Simulation summary

Crystal, Space group, Functional, Theoretical widest DOS gap near the Fermi level E_F [eV], Theoretical HOMO-LUMO gap [eV]
BaCaF2Cl2, No. 99, PBEsol0, 7.078, 7.078